Compound & Space group & Case & Theory & Remark & Minimum Cl-Co distance [Å] & Minimum Cl-Al distance [Å] & Distance between the Cl atom and the closest Co site of the perfect lattice [Å] & Site-to-site distance d for the Cl jump [Å] \\
\hline
CoAl (cobalt monoaluminide) & Pm3̄m & Cl hopping between interstitial positions, Cl surrounded by 2 Co and 3 Al at the rate-determining saddle point for three-dimensional diffusion & DFT-r2SCAN & run without spin, though r2SCAN would give the crystal moments & 1.95 & 2.04 & 1.48 & 1.06 \\